1. theta-alumina in C2/m, monoclinic, hydrogen interstitial, spin-polarized, total moment 0 μB at charge state +1 and 1 μB at charge state 0: HSE (remark: one charge is never the lowest (negative U)) ΔQ (+1/0) 1.96 amu^½ Å, peak atomic displacement for the +1/0 charge-state pair 0.58 Å
2. ordered Hf₀.₅Zr₀.₅O₂ in Pc, monoclinic, yttrium substitutional on zirconium complexed with the hydrogen interstitial, spin-polarized, total moment 0 μB at charge state 0 and 1 μB at charge state -1: r²SCAN (remark: one charge is never the lowest (negative U); one charge would lose its carrier to a band) ΔQ (0/-1) 1.95 amu^½ Å, peak atomic displacement for the 0/-1 charge-state pair 0.47 Å
3. periclase (magnesium oxide), rhenium substitutional on magnesium, spin-polarized, total moment 1 μB at charge state 0 and 0 μB at charge state -1: HISS ΔQ (0/-1) 1.13 amu^½ Å, peak atomic displacement for the 0/-1 charge-state pair 0.09 Å
4. w-aluminum nitride, arsenic substitutional on aluminum, spin-polarized, total moment 1 μB at charge state -3 and 0 μB at charge state -4: HISS (remark: one charge is never the lowest (negative U); an unsure charge correction) ΔQ (-3/-4) 1.72 amu^½ Å, peak atomic displacement for the -3/-4 charge-state pair 0.21 Å
5. α-quartz silica in P3₂21, trigonal, germanium substitutional on silicon complexed with a zirconium substitutional on silicon, spin-polarized, total moment 0 μB at charge state 0 and 1 μB at charge state -1: r²SCAN (remark: the same atoms are lower as another defect; the pair isn't bound at some charges) ΔQ (0/-1) 8.88 amu^½ Å, peak atomic displacement for the 0/-1 charge-state pair 0.79 Å
6. c-silicon, fluorine interstitial complexed with the oxygen interstitial, spin-polarized, total moment 0 μB at charge state +1 and 1 μB at charge state 0: r²SCAN (remark: one charge is never the lowest (negative U)) ΔQ (+1/0) 2.80 amu^½ Å, peak atomic displacement for the +1/0 charge-state pair 0.43 Å
7. beta-silicon nitride, hafnium substitutional on silicon complexed with a missing nitrogen atom, 3-fold Si-coordinated N site, mean distance 1.74 Å, total magnetic moment 0 μB for q = -1 and 1 μB for q = -2, metastable configuration for q = -1: DD-r2SCAN ΔQ (-1/-2) 1.53 amu^½ Å, peak atomic displacement for the -1/-2 charge-state pair 0.08 Å
8. 4H-silicon carbide, phosphorus substitutional on carbon complexed with a phosphorus substitutional on silicon, hexagonal C site plus cubic (k) Si site, M(q = +2) = 0 μ_B, M(q = +1) = 1 μ_B: DD-r2SCAN (remark: one charge is never the lowest (negative U); the pair isn't bound at some charges) ΔQ (+2/+1) 1.46 amu^½ Å, peak atomic displacement for the +2/+1 charge-state pair 0.22 Å
9. monoclinic HfO2 in P21/c, W on Hf's site next to a vacancy of Hf, net spin 0 μB at charge 0 and 1 μB at charge -1: DD-r2SCAN (remark: one charge is never the lowest (negative U)) ΔQ (0/-1) 5.95 amu^½ Å, peak atomic displacement for the 0/-1 charge-state pair 1.10 Å
10. interstitial O near the interface of orthorhombic Hf0.5Zr0.5O2(100) on amorphous SiO2, 1.3 Å into the amorphous SiO2 from interface 1, bonded to 1 O + 1 Si at charge 0, bonded to 1 Hf + 1 Si at charge -2: HSE (remark: one site in one model; a metastable level; this method missed its lab check; includes rebonding) ΔQ (0/-1) 14.4 amu^½ Å
11. vacant O site near the boundary between non-crystalline La₂O₃ and non-crystalline HfO₂, interface 2, depth 3.2 Å into a-HfO₂, 3 hafnium neighbors: HSE (remark: one site in one model; not converged with the cell's size; a lower structure may be missing; this method missed its lab check; includes rebonding) ΔQ (+2/0) 19.3 amu^½ Å
12. tetragonal SrTiO3 in I4/mcm, Ag on Ti's site, net spin 2 μB at charge -1 and 1 μB at charge -2: HSE (remark: depends on the cell's size; may include a distortion of the host itself) ΔQ (-1/-2) 3.52 amu^½ Å, peak atomic displacement for the -1/-2 charge-state pair 0.25 Å
13. hexagonal gallium nitride, iron substitutional on gallium complexed with a missing nitrogen atom, spin-polarized, total moment 5 μB at charge state +1 and 4 μB at charge state 0: HISS ΔQ (+1/0) 1.53 amu^½ Å, peak atomic displacement for the +1/0 charge-state pair 0.10 Å
14. O_i near the SiO₂/Si(001) interface in model 3, 0.1 Å on the Si side of interface 1, coordinated by 2 Si at charge 0 and by 2 Si at charge -2: HSE (remark: one site in one model; a metastable level; its rebonding leaves an atom further out short of a bond; this method missed its lab check) ΔQ (-1/-2) 2.7 amu^½ Å
15. rutile TiO2 in P42/mnm, vanadium (V, which isn't a vacancy) on Ti's site, net spin 0 μB at charge +1 and 1 μB at charge 0: HISS (remark: depends on the cell's size) ΔQ (+1/0) 3.24 amu^½ Å, peak atomic displacement for the +1/0 charge-state pair 0.18 Å
16. zinc-blende ZnS, nitrogen substitutional on sulfur, spin-polarized, total moment 1 μB at charge state +2 and 0 μB at charge state +1: r²SCAN (remark: it has rearranged away from the named sites; one charge would lose its carrier to a band) ΔQ (+2/+1) 6.34 amu^½ Å, peak atomic displacement for the +2/+1 charge-state pair 0.59 Å
17. As vacancy near the pseudomorphic Al₀.₂₅Ga₀.₇₅As/GaAs(001) interface, depth 3.5 Å in GaAs from interface 1, 4 Ga nearest neighbours: HSE (remark: one site in one model; this method missed its lab check; includes rebonding) ΔQ (+1/-1) 16.5 amu^½ Å
18. carbon in Fd3̄m, cubic, oxygen on a lattice site complexed with a single vacancy, spin-polarized, total moment 3 μB at charge state -1 and 2 μB at charge state -2: HSE (remark: the spin is unsure) ΔQ (-1/-2) 0.70 amu^½ Å, peak atomic displacement for the -1/-2 charge-state pair 0.16 Å
19. Si on Hf's site near the interface of Hf0.5Zr0.5O2/SiO2 on Si(001), 0.8 Å into the amorphous SiO2 from interface 2, the first interface of SiO2 with Hf0.5Zr0.5O2, at a site bonded to 5 O: HSE (remark: one site in one model; one charge is only metastable; includes a wider rearrangement of the stack; not converged with the cell's size; this method missed its lab check; includes rebonding) ΔQ (0/-2) 25.0 amu^½ Å
20. oxygen interstitial close to the amorphous Al₂O₃/amorphous In₃GaZn₂O₈ interface, interface 2, 6.2 Å into a-In₃GaZn₂O₈, bonds to 1 In + 2 O (q = +2) and to 2 In + 1 Zn (q = -2): HSE (remark: one site in one model; a metastable level; the glass itself may hold the carrier; the defect moves or rebonds away from this site; its depth differs with its charge; this method missed its lab check; includes rebonding) ΔQ (0/-1) 15.0 amu^½ Å
21. cubic yttrium oxide in Ia3̄, cubic, hydrogen interstitial, spin-polarized, total moment 1 μB at charge state 0 and 0 μB at charge state -1, not the lowest-energy structure but a metastable one at charge state 0: HSE (remark: one charge is never the lowest (negative U)) ΔQ (0/-1) 2.99 amu^½ Å, peak atomic displacement for the 0/-1 charge-state pair 0.16 Å
22. hexagonal lanthanum oxide in P3̄m1, trigonal, carbon substitutional on oxygen, spin-polarized, total moment 1 μB at charge state +3 and 2 μB at charge state +2, not the lowest-energy structure but a metastable one at charge state +3: HISS (remark: one charge is never the lowest (negative U)) ΔQ (+3/+2) 3.20 amu^½ Å, peak atomic displacement for the +3/+2 charge-state pair 0.15 Å
23. baddeleyite (zirconia), interstitial zirconium, spin-polarized, total moment 1 μB at charge state +1 and 0 μB at charge state 0: HISS ΔQ (+1/0) 1.96 amu^½ Å, peak atomic displacement for the +1/0 charge-state pair 0.15 Å
24. interstitial H near the interfaces of HfO₂ on an interfacial SiO₂ layer on Si(001), 2.0 Å from the second SiO₂/HfO₂ interface, numbered 3, into amorphous HfO₂, charge +1 bonded to 1 O, charge -1 bonded to 2 Hf: HSE (remark: one site in one model; its depth differs with its charge; this method missed its lab check; includes rebonding) ΔQ (+1/-1) 12.6 amu^½ Å
25. cuprite cuprous oxide, hydrogen interstitial, spin-polarized, total moment 0 μB at charge state +1 and 1 μB at charge state 0, not the lowest-energy structure but a metastable one at charge state +1: HISS ΔQ (+1/0) 1.45 amu^½ Å, peak atomic displacement for the +1/0 charge-state pair 0.26 Å
26. interstitial O near the interface of amorphous SiO2 on amorphous InGaZnO4 (model 2), 0.4 Å into the amorphous SiO2 from interface 2, bonded to 2 O at charge +2, bonded to 1 Si + 2 Zn at charge -2: HSE (remark: one site in one model; this method missed its lab check; includes rebonding) ΔQ (+2/+1) 13.3 amu^½ Å
27. zinc-blende gallium phosphide, hafnium substitutional on gallium, spin-polarized, total moment 1 μB at charge state 0 and 2 μB at charge state -1: HSE ΔQ (0/-1) 1.01 amu^½ Å, peak atomic displacement for the 0/-1 charge-state pair 0.03 Å
28. rhombohedral LaAlO3 in R-3c, Cu on Al's site, net spin 0 μB at charge +2 and 1 μB at charge +1: HISS (remark: the spin is unsure) ΔQ (+2/+1) 1.76 amu^½ Å, peak atomic displacement for the +2/+1 charge-state pair 0.13 Å
29. IGZO in P2/m, monoclinic, aluminum substitutional on gallium complexed with the fluorine interstitial, ordered cation arrangement, net magnetization 1 μB (q = 0), 0 μB (q = -1): r²SCAN ΔQ (0/-1) 1.60 amu^½ Å, peak atomic displacement for the 0/-1 charge-state pair 0.17 Å
30. C interstitial near the nitrided SiO₂/4H-SiC interface on the polar faces, 5.6 Å into the amorphous SiO2 from interface 2, the C face, (000-1), of 4H-SiC against nitrided SiO2, bonded to 2 O + 1 Si at charge +2, bonded to 1 O + 2 Si at charge -2: HSE (remark: one site in one model; a metastable level; includes a wider rearrangement of the stack; this method missed its lab check; includes rebonding) ΔQ (+1/0) 16.4 amu^½ Å
31. zinc-blende GaAs in F-43m, B on Ga's site next to a vacancy of As, net spin 0 μB at charge +1 and 1 μB at charge 0, in a metastable form at charge 0: DD-r2SCAN ΔQ (+1/0) 1.56 amu^½ Å, peak atomic displacement for the +1/0 charge-state pair 0.19 Å
32. cubic Sc2O3 in Ia-3, vacancy of O, net spin 0 μB at charge 0 and 1 μB at charge -1: HSE ΔQ (0/-1) 1.47 amu^½ Å, peak atomic displacement for the 0/-1 charge-state pair 0.12 Å